DFT results

According to DD-r²SCANH with spin-orbit coupling, Cu2CdO4 in I41/a has a DD-r²SCANH Eg(min. direct) − Eg(fundamental) of 0.00 eV.

According to DD-r²SCANH with spin-orbit coupling, chalcopyrite ZnSnP2 in I-42d has a DD-r²SCANH Eg(min. direct) − Eg(fundamental) of 0.00 eV.

At the DD-r²SCANH with spin-orbit coupling level, Sb(N3)Cl4 in No. 14 shows a DD-r²SCANH Eg(min. direct) − Eg(fundamental) of 0.05 eV.

According to DD-r²SCANH with spin-orbit coupling, BaTe4O9 in C2/c has a DD-r²SCANH Eg(min. direct) − Eg(fundamental) of 0.14 eV.

At the DD-r²SCANH with spin-orbit coupling level, the copper mercury aluminum sulfide CuHg2AlS4 in No. 82 shows a DD-r²SCANH Eg(min. direct) − Eg(fundamental) of 0.00 eV.

According to DD-r²SCANH with spin-orbit coupling, the bismuth scandium selenide BiScSe3 in No. 11 has a DD-r²SCANH Eg(min. direct) − Eg(fundamental) of 0.34 eV.

At the DD-r²SCANH with spin-orbit coupling level, Ba5In4Te4S7 in No. 44 shows a DD-r²SCANH Eg(min. direct) − Eg(fundamental) of 0.01 eV.

According to DD-r²SCANH with spin-orbit coupling, the zinc aluminum sulfide Zn2Al2S5 in No. 4 has a DD-r²SCANH Eg(min. direct) − Eg(fundamental) of 0.00 eV.

At the DD-r²SCANH with spin-orbit coupling level, CdAsP in No. 24 shows a DD-r²SCANH Eg(min. direct) − Eg(fundamental) of 0.58 eV.

According to DD-r²SCANH with spin-orbit coupling, the barium hafnium oxide Ba3Hf2O7 in No. 139 has a DD-r²SCANH Eg(min. direct) − Eg(fundamental) of 0.05 eV.

At the DD-r²SCANH with spin-orbit coupling level, Cd4Te3Se in Pmm2 shows a DD-r²SCANH Eg(min. direct) − Eg(fundamental) of 0.00 eV.

At the DD-r²SCANH with spin-orbit coupling level, ilmenite silver antimonate in No. 148 shows a DD-r²SCANH Eg(min. direct) − Eg(fundamental) of 0.02 eV.